DFT results

According to r²SCAN, Sc2TcAu [Fm-3m] has a net moment of 0.00 μB/atom.

At the r²SCAN level, Sc2Mo3O12 [R-3c] shows a net moment of 0.00 μB/atom.

According to r²SCAN, HgS2 [Pa-3] has a net moment of 0.00 μB/atom.

According to r²SCAN, Y4ZnS3 [Pm-3m] has a net moment of 0.00 μB/atom.

At the r²SCAN level, TlGaGeSiO6 [I41/a] shows a net moment of 0.00 μB/atom.

According to PBE0, α-SnO [P4/nmm] has a net moment of 0.00 μB/atom.

According to HSE, LiBa2AgB2S6 [P21/c] has a net moment of 0.00 μB/atom.

At the r²SCAN+rVV10 level, Mg4Sn3GeN8 [Pm] shows a net moment of 0.00 μB/atom.

According to r²SCAN+rVV10, Sm3Ni6Sb5 [P63/m] (remark: 4f moments left out) has a net moment of 0.00 μB/atom.

According to r²SCAN, YMgAgPo3 [R3m] has a net moment of 0.00 μB/atom.

At the r²SCAN+U level, Rb2FeGeO4 [I-4] shows a net moment of 0.00 μB/atom.

At the HSE level, monoclinic LaTaO4 [P21/c] shows a net moment of 0.00 μB/atom.

According to r²SCAN, NaThAgAs2 [P3m1] has a net moment of 0.00 μB/atom.

At the PBE0 level, Li2MgSc4Ge2Si6O24 [P-1] shows a net moment of 0.00 μB/atom.

According to r²SCAN, Hf [Im-3m] has a net moment of 0.00 μB/atom.

According to r²SCAN, AlSi4As [Pmn21] has a net moment of 0.00 μB/atom.